Simulation summary

Within GGA-PBEsol, a (101) slab of tetragonal Th$_2$Cu (space group I4/mcm, No. 140) (6.7 Å thick) is found to have a workfunction of 3.3 eV.